Calculated properties

Crystal	Symmetry	Case	measured	Functional	Result
Ca2GeO4	Pnma	-	density = 3.53 g/cm³ (γ, olivine type)	r²SCAN	density 3.56 g/cm³; energy above competing phases -34 meV/atom; cohesive energy 5.58 eV/atom
Ta5Se2	I4/mmm	-	-	r2SCAN+rVV10	density 13.42 g/cm³; energy above competing phases 0 meV/atom; cohesive energy 7.19 eV/atom; states at Fermi level 0.59 per eV per atom
RuCuO4	Pnc2	spin-unpolarized	-	r²SCAN	density 6.29 g/cm³; cohesive energy 4.42 eV/atom; states at Fermi level 0.374 per eV per atom
ZnMn6GeN2	P4/mmm	-	-	r²SCAN	density 6.54 g/cm³; energy above competing phases 0 meV/atom; cohesive energy 3.81 eV/atom; states at Fermi level 0.36 per eV per atom
Ag2MgGeTe4	I-42m	-	-	r2SCAN+rVV10	density 5.43 g/cm³; energy above competing phases 37 meV/atom; cohesive energy 3.06 eV/atom
CuSb	P6_3/mmc	-	-	r2SCAN+rVV10	density 8.10 g/cm³; energy above competing phases 31 meV/atom; cohesive energy 3.43 eV/atom; states at Fermi level 0.44 per eV per atom
alpha-zirconium	-	-	density = 6.506 g/cm³ (at STP), cohesive energy = 6.316 eV per atom (0 K)	r²SCAN	density 6.44 g/cm³; energy above competing phases 13 meV/atom; cohesive energy 5.67 eV/atom; states at Fermi level 0.77 per eV per atom
PtSi (platinum monosilicide)	P2_12_12_1	-	PtSi (MnP type, Pnma): density = 12.394 g/cm³ (X-ray density)	r²SCAN	density 12.24 g/cm³; energy above competing phases -33 meV/atom; cohesive energy 5.87 eV/atom; states at Fermi level 0.23 per eV per atom
Sc3BiTe2	R-3m	-	-	r²SCAN	density 6.32 g/cm³; energy above competing phases 6 meV/atom; cohesive energy 4.33 eV/atom; states at Fermi level 0.45 per eV per atom
Ag3Pd2Li	Cmmm	-	-	r2SCAN+rVV10	density 9.71 g/cm³; energy above competing phases 22 meV/atom; cohesive energy 3.49 eV/atom; states at Fermi level 0.27 per eV per atom
CaCdSe2	P-4m2	-	-	r2SCAN+rVV10	density 4.09 g/cm³; energy above competing phases 206 meV/atom; cohesive energy 3.56 eV/atom
Cr2MnK2S6	Cm	-	-	r²SCAN	density 3.00 g/cm³; energy above competing phases 7 meV/atom; cohesive energy 3.86 eV/atom
Cs3ErF6	C2/m	-	-	r2SCAN+rVV10	density 4.94 g/cm³; energy above competing phases -7 meV/atom
SnBa2Se2S2	Ama2	-	-	r2SCAN+rVV10	density 4.66 g/cm³; energy above competing phases -11 meV/atom; cohesive energy 4.44 eV/atom
In2Sn3Sb2	Pnnm	-	-	r2SCAN+rVV10	density 7.09 g/cm³; energy above competing phases 246 meV/atom; cohesive energy 2.91 eV/atom; states at Fermi level 0.53 per eV per atom
Cu6DyNaO8	Pm-3	-	-	r2SCAN+U	density 6.79 g/cm³; energy above competing phases 12 meV/atom
CuZr4As	I422	-	-	r²SCAN	density 7.16 g/cm³; energy above competing phases 0 meV/atom; cohesive energy 5.53 eV/atom; states at Fermi level 0.93 per eV per atom
Cu2MnTi3Se8	R-3m	-	-	r²SCAN	density 5.44 g/cm³; energy above competing phases 10 meV/atom; cohesive energy 4.24 eV/atom; states at Fermi level 0.28 per eV per atom
ScTiVO4	P41	-	-	r2SCAN+U	density 4.23 g/cm³
Sr2PdSn3	P3m1	no spin	-	r²SCAN	density 5.79 g/cm³; states at Fermi level 0.795 per eV per atom
In2CdSc	P4/mmm	-	-	r²SCAN	density 7.31 g/cm³; energy above competing phases -13 meV/atom; states at Fermi level 0.33 per eV per atom
PdSmKO3	C2/m	-	-	HSE	density 6.21 g/cm³; energy above competing phases -23 meV/atom
Al3Au4	I4/mmm	-	-	r²SCAN	density 12.54 g/cm³; energy above competing phases 21 meV/atom; cohesive energy 3.83 eV/atom; states at Fermi level 0.14 per eV per atom
Fe11CrSi4	R-3m	-	-	r²SCAN	density 7.28 g/cm³; energy above competing phases 44 meV/atom; cohesive energy 4.76 eV/atom; states at Fermi level 0.61 per eV per atom